Computed values

monoclinic molybdenum diphosphide in C2/m by PBEsol+SOC (remark: doubtful: it includes the strain energy of another functional's geometry) -> ΔE relative to Cmc21 16.07 meV per atom